{"compound": "bare W(110) surface", "system": "reaction Zr(NMe2)4 → C8H23N4Zr* + H* (by C-H scission; Zr(NMe2)4 = tetrakis(dimethylamido)zirconium) at a full inhibitor layer of aniline (bound by aniline → C6H6N* + ½ H2; 2.7 per nm²), A = 1.48 nm² per cell", "method": "r²SCAN+rVV10", "remark": "not checked against measurements; an unconfirmed saddle", "transition-state level, with the zero of energy at the separated reactants [eV]": 0.10, "ΔE‡ (from the adsorbed state) [eV]": 1.12, "transition-state energy difference between the inhibited and uninhibited surfaces (inhibited − uninhibited, each at its best site) [eV]": 3.88}